rutile-phase GeO2 (space group P42/mnm) with 4.17% of the Ge atoms replaced by Zr (1.5×10²¹ cm⁻³), periodically repeated neutral dopants, lattice constants fixed at the undoped r2SCAN values, no SOC by LAK on r²SCAN geometries (remark: not checked against measurements) -> mean energy of the second-lowest Zr d level in the conduction band relative to the VBM 5.51 eV, bottom of the second-lowest Zr d level in the conduction band above the valence band edge 5.10 eV, second-lowest Zr d CB-level top, E − E_VBM 5.76 eV, filling of the second-lowest zirconium d level in the conduction band 0.0 %, on-site Zr contribution to the second-lowest Zr d state in the conduction band 63 %